DFT results

formula & symmetry & system & theory & remark & result \\
\hline
SiI2 adsorbed on Si-terminated hexagonal MoSi2(10-11) & - & - & r2SCAN+rVV10//rev-vdW-DF2 & the same calculation in rev-vdW-DF2 missed its lab check on binding energies; the surface itself rearranges & G$_{ads}$ (harmonic), 10 Pa, 200 °C -1.64 eV; G$_{ads}$ (harmonic), 10 Pa, 300 °C -1.36 eV; G$_{ads}$ (harmonic), 10 Pa, 400 °C -1.09 eV \\
non-crystalline Al$_2$O$_3$ with 7.2 surface OH groups per square nanometer & - & reaction O-H* + HfCl4 → O-HfCl3* + HCl at a full inhibitor layer of acetylacetone (enol) (bound by Hacac + OH* → C5H7O2* + H2O; 3.6 per nm²), supercell area 1.11 nm², p$_{gas}$ = 10 Pa & transition-state theory on r2SCAN+rVV10 & not checked against measurements; one patch of a glass that a learned potential made; the slab has a lower form; with estimated vibrations & log10 of the site-normalised net rate (s⁻¹) at 150 °C, parallel reactions not considered -14.0; log10 of the site-normalised net rate (s⁻¹) at 250 °C, parallel reactions not considered -8.8; log10 of the site-normalised net rate (s⁻¹) at 350 °C, parallel reactions not considered -6.1 \\
amorphous InGaZnO4 & - & O atom (bonded to 1 Ga and 2 Zn at 1.83 to 1.96 Å), defect-free, quenched sample 2 & r2SCAN with semicore states & such values missed their lab check; a learned potential made the glass & ¹⁷O C_Q 5.10 MHz \\
the aqueous cleavage of the In-N bond of [In(OH)3-NH2]⁻ (a cluster model of InN in an alkali) by H3PO4 & - & 3 further explicit waters, etchant at 1 mol/L, a path on which the metal first binds the new group & r2SCAN-D4/SMD//B3LYP-D4 & this method missed its lab check; includes the metal's uptake of water; the metal may hold too few waters & Gibbs free energy of the reactant complex relative to the separated reactants at 25 °C -135.0 kJ mol⁻¹; Gibbs free energy change at 25 °C from the separated reactants to transition state 1 (In-O bond-forming step) -120.8 kJ mol⁻¹; Gibbs free energy change from the separated reactants to the bond-intact intermediate bearing a new non-water ligand on the metal center at 25 °C -154.5 kJ mol⁻¹; G(TS2) − G(separated reactants) for the In–N bond-breaking step at 25 °C -102.7 kJ mol⁻¹; Gibbs free energy change from the separated reactants to the product complex at 25 °C -128.4 kJ mol⁻¹ \\
amorphous In-Ga oxide (In:Ga = 1:2) & - & Ga atom (bonded to 4 O; 3.70 Å from the defect) at an O vacancy holding one H (charge +1; as H on metal; the missing O was bonded to 1 In and 2 Ga; nearest metals Ga at 1.9 Å, Ga at 2.0 Å, In at 2.3 Å, In at 3.3 Å and Ga at 3.5 Å) & LAK on r2SCAN geometries & such values missed their lab check; a learned potential made the glass & ⁷¹Ga QCC (C_Q) -14.0 MHz \\
polar orthorhombic (Pca21) ZrO2 with Gd on 6.25% of the cation sites and compensating vacancies on 1.56% of the O sites & - & (001) film at +1% biaxial strain, one quasi-random Zr30Gd2O63 cell, single domain, axis 1 the long one and 3 along the polarization as counted from fluorite & PBEsol & not checked against measurements & elastic modulus C11 309 GPa; elastic modulus C22 353 GPa; elastic modulus C33 351 GPa; elastic modulus C23 121 GPa; elastic modulus C13 103 GPa; elastic modulus C12 118 GPa \\
the gas-phase dissociative ionization e⁻ + Sb(SH) → Sb⁺ + SH + 2 e⁻ & - & - & PBE0-D3(BJ)//ωB97X-D3(BJ) & not checked against measurements; an atom's spin-orbit lowering may be too small & 0 K thermochemical limit for the reaction 11.18 eV \\
surface reaction Ti(CH$_3$CH(CH$_2$)CH$_3$)F$_3$(ads) + H(ads) → TiF$_3$(ads) + CH$_3$CH(CH$_3$)CH$_3$(ads) on aluminum-terminated Al$_3$Ti(110) & - & - & RPBE//rev-vdW-DF2 & this method puts whole depositions too far uphill & energy change of the surface reaction, each species adsorbed on its own -0.49 eV \\
single Pd atom on defective monolayer h-BN (free-standing, single B vacancy) & - & - & HSE06+rVV10 on r2SCAN+rVV10 geometries & the same calculation in r2SCAN+rVV10 missed its lab check & E$_{ads}$ at the most favorable site, referenced to the isolated atom, positive for binding 5.51 eV; energy at the penetration transition state, referenced to the free atom -3.87 eV; energy of the lowest-energy site referenced to the adatom on the pristine sheet -4.52 eV; transition-state energy for passing through the sheet, relative to an adatom on the pristine sheet -2.88 eV \\
substitutional Si on the Al site at the Al$_3$Sc(111)/Ti(0001) coincidence interface & - & 0.87 nm² of interface per solute atom, supercell with 1:4 surface cells, rotation angle 0°, in-plane strains in Ti of -1.6% and -1.6% & r²SCAN & this method missed its lab check; an idealized interface, with no sites tried inside the Ti; a lower structure may exist; a lower, rearranged form isn't counted; the conductor would break within itself first & change in ideal work of separation per segregant atom, Rice-Wang thermodynamic model, segregant on the Al$_3$Sc fracture surface (negative if embrittling) -0.06 eV; change in interfacial work of separation ΔW$_{sep}$ per area, solute on the Al$_3$Sc side after fracture -0.01 J m⁻² \\
F_O defect in a-In-Ga-Zn-O with a cation ratio of In:Ga:Zn = 1:1:4 & - & O site with Ga–O = 1.82 Å and Zn–O = 1.89, 1.92 Å before defect formation & HISS & a learned potential made the glass; not checked against measurements; one site in one model & (1+/1-) thermodynamic transition level below the conduction band edge -0.99 eV \\
rhodium silicide & Pnma & Ge at the Si position & PBEsol & not checked against measurements & ΔE$_f$ relative to the most stable Ge site (Rh-rich limit set by E$_f$ = 0 for a native defect) 0.00 eV; ΔE$_f$ relative to the most stable Ge site (Si-rich limit set by E$_f$ = 0 for a native defect) 0.21 eV; relative formation energy of Ge (most stable site = 0) at chemical potentials midway between the two limits 0.00 eV \\